First-principles data

r²SCAN+rVV10 run on a free-standing (110) film of 8 cation layers cut from monoclinic (P21/c) ZrO2, bare (remark: the same calculation in HSE06 missed its lab check; the k-mesh can miss a band edge) finished: bulk-referenced ionization potential (average of the two surfaces) = 6.08 eV
HSE06 on r²SCAN+rVV10 geometries run on free-standing HfO₂ slab (parent phase: antipolar orthorhombic Pbca, orientation: (100), cation layers: 6), reference cell for hkl: 10.0 × 5.2 × 5.0 Å, O → NH substitutions per face: 2 per 26 Å² (remark: this method missed its lab check; sensitive to the arrangement of H; the k-mesh can miss a band edge) finished: bulk-referenced ionization potential (average of the two surfaces) = 7.02 eV
one-shot HSE06 on r²SCAN+rVV10 orbitals and geometries run on a free-standing (110) film of 6 cation layers cut from tetragonal (P42/nmc) Hf0.5Zr0.5O2, indexed on a 3.6 × 3.6 × 5.2 Å cell, Hf and Zr in alternate planes, with 1 HF taken up on each face per 26 Å² cell (remark: not checked against measurements; it may have no barrier to the lower form; sensitive to the arrangement of H; only metastable; the k-mesh can miss a band edge) finished: ionisation energy (mean of both faces) = 8.52 eV, mean of the top- and bottom-surface EAs = 2.96 eV, calculated band-gap energy (counting any surface states) = 5.6 eV